monoclinic C2CuFeO6 (space group P21/c) by r2SCAN+U+rVV10 -> net magnetic moment 0.0 μB per atom